First-principles data

r2SCAN+rVV10 run on Cs2(IO3)I [R3m, #160] finished: magnetic moment per atom = 0.00 μB/atom
rev-vdW-DF2 run on CaTiCl6 (calcium titanium chloride) [R-3, #148] finished: magnetic moment per atom = 0.00 μB/atom
r2SCAN+rVV10 run on BaPtAl [P4/nmm] finished: magnetic moment per atom = 0.00 μB/atom
r²SCAN run on intermetallic Zr11Ni8 [Immm, #71] finished: magnetic moment per atom = 0.00 μB/atom
r²SCAN run on intermetallic La9Ru4In5 [I4/mmm, #139] finished: magnetic moment per atom = 0.00 μB/atom
GGA-PBEsol run on KBi2CuS4 (potassium bismuth copper sulfide) [P2/m, #10] finished: magnetic moment per atom = 0.00 μB/atom
r²SCAN run on Sc2Rh3Si5 (scandium rhodium silicide) [P4/mnc, #128] finished: magnetic moment per atom = 0.00 μB/atom
r2SCAN+D4 run on NOF [R-3m] finished: magnetic moment per atom = 0.00 μB/atom
r²SCAN run on intermetallic DyMgCoNi3 [R3m, #160] (remark: 4f moments left out) finished: magnetic moment per atom = 0.38 μB/atom
r2SCAN+rVV10 run on ThCoGa4 [Cmcm] finished: magnetic moment per atom = 0.00 μB/atom
r2SCAN+rVV10 run on intermetallic LiRu2Al3 [P4/mmm, #123] finished: magnetic moment per atom = 0.00 μB/atom
r²SCAN run on Rh6PbAs4 (rhodium lead arsenide) [P-6m2, #187] finished: magnetic moment per atom = 0.00 μB/atom
r²SCAN run on NaMgVO4 (sodium magnesium vanadium oxide) [Cmcm, #63] finished: magnetic moment per atom = 0.00 μB/atom
r²SCAN run on LaMgSnF [P4/nmm] finished: magnetic moment per atom = 0.00 μB/atom
r2SCAN+rVV10 run on K3Au5In [Imma] finished: magnetic moment per atom = 0.00 μB/atom
r²SCAN run on intermetallic ThRh2 [P63/mmc, #194] finished: magnetic moment per atom = 0.00 μB/atom
r²SCAN run on CaNi4Ga2 [P42/mnm] finished: magnetic moment per atom = 0.00 μB/atom
DFT-LDA run on Rb6Na2Nb2O9 (rubidium sodium niobium oxide) [P-1, #2] finished: magnetic moment per atom = 0.00 μB/atom
r²SCAN run on BiBO3 [Pnma, #62] finished: magnetic moment per atom = 0.00 μB/atom
r²SCAN run on YRh6P4 (yttrium rhodium phosphide) [P-6, #174] finished: magnetic moment per atom = 0.00 μB/atom
HSE06+D3 run on MgBe2N2 (magnesium beryllium nitride) [R-3m, #166] finished: magnetic moment per atom = 0.00 μB/atom
GGA-PBEsol run on LaThPbSb (lanthanum thorium lead antimonide) [Cmm2, #35] finished: magnetic moment per atom = 0.00 μB/atom
r²SCAN run on intermetallic LuYIr2 [Fm-3m, #225] finished: magnetic moment per atom = 0.03 μB/atom
r²SCAN run on intermetallic WRe2Os2 [R-3m, #166] finished: magnetic moment per atom = 0.00 μB/atom
r2SCAN+rVV10 run on CsAgCu2S2 (cesium silver copper sulfide) [C2/m, #12] finished: magnetic moment per atom = 0.00 μB/atom
r²SCAN run on NaLu3O5 (sodium lutetium oxide) [C2/m, #12] finished: magnetic moment per atom = 0.00 μB/atom
r²SCAN run on intermetallic MgPtAl [P4/nmm, #129] finished: magnetic moment per atom = 0.00 μB/atom
r2SCAN+rVV10 run on HfOS [P213, #198] finished: magnetic moment per atom = 0.00 μB/atom
r2SCAN+rVV10 run on Ta2SbSe2 [R3m, #160] finished: magnetic moment per atom = 0.00 μB/atom
r²SCAN run on Mg2Ni5CuB (magnesium nickel copper boride) [P4/mmm, #123] finished: magnetic moment per atom = 0.00 μB/atom
r²SCAN run on ScZrP2 (scandium zirconium phosphide) [R-3m, #166] finished: magnetic moment per atom = 0.00 μB/atom
r²SCAN run on intermetallic BaPtTl [P4/nmm, #129] finished: magnetic moment per atom = 0.00 μB/atom